Computed values

Task: estimate the DFT-HSE06 result for TlZnGaO$_4$ [R3m, No. 160].
Answer: calculated least direct gap 1.96 eV, calculated band gap with spin-orbit coupling 1.94 eV and calculated least direct gap with spin-orbit coupling 1.94 eV